Computed values

Crystal  Functional  Remark  Result
BHCl₂* → BCl₂* + H* on Cu(111)  harmonic transition-state theory on RPBE//rev-vdW-DF2  the reactant is unbound in this method, so this means little  log10 of the forward rate constant in s⁻¹ (200 °C) 8.9; log10 of the forward rate constant in s⁻¹ (300 °C) 9.8; log10 of the forward rate constant in s⁻¹ (400 °C) 10.4
the reaction BCl2* → BCl* + Cl* on W(110)  harmonic transition-state theory on r²SCAN+rVV10//rev-vdW-DF2  the same calculation in rev-vdW-DF2 missed its lab check on barriers  log10 of the forward rate constant in s⁻¹ (200 °C) 12.3; log10 of the forward rate constant in s⁻¹ (300 °C) 12.5; log10 of the forward rate constant in s⁻¹ (400 °C) 12.5; log10 of the backward rate constant in s⁻¹ (300 °C, per site at unit coverages) 0.6